formula, case, functional, remark, result
aqueous cleavage of the Hf-N bond of Hf(NH2)3-NHHf(NH2)3 (a cluster model of a nitrogen-rich nitride of Hf) by HF2⁻, "3 added explicit waters, c(etchant) = 1 mol/L, via initial addition of the new group to the metal", ωB97M-V/C-PCM//B3LYP-D4, "this method missed its lab check; in ωB97M-V/SMD it lies below a neighboring minimum, so is no barrier from that side; includes the metal's uptake of water; the metal may hold too few waters; forms with a further bridge, which can be much lower, were left out", free energy of the Hf–F bond-forming transition state TS1 relative to the isolated reactants at 25 °C -288.6 kJ/mol
aqueous cleavage of the As-O bond of As(OH)2-OAs(OH)2 (a cluster model of the native oxide of a III-V compound of As) by F⁻, "plus 3 explicit H2O, etchant conc. 1 M, proceeding associatively", PBE0-D3(BJ)/SMD//B3LYP-D4, this method missed its lab check; the vibrations don't confirm a saddle, free energy of the As–F bond-forming transition state TS1 relative to the isolated reactants at 25 °C 56.2 kJ/mol
the aqueous cleavage of the Si-Br bond of SiH3-Br by acid hydrolysis with H3O⁺, "3 further explicit waters, etchant at 1 mol/L, associative path", LC-ωPBE-D3(BJ)/SMD//B3LYP-D4, "this method missed its lab check; no saddle was found, so a constrained structure stands in for it; probably too high, as the hydronium must stay beside the bond", free energy of the Si–O bond-forming transition state TS1 relative to the isolated reactants at 25 °C 54.0 kJ/mol
breaking of the germanium-germanium bond in GeH₂(GeH₃)-GeH₃ (a molecular model of germanium) by the NH₂O⁻ ion in water, "3 additional explicit water molecules, 1 M etchant, direct pathway without adduct formation", LC-ωPBE-D3(BJ)/SMD//B3LYP-D4, "this method missed its lab check; no saddle was found, so a constrained structure stands in for it", "ΔG(TS1) vs. separated reactants (Ge-O forms, Ge-Ge breaks, 25 °C) 94.6 kJ/mol"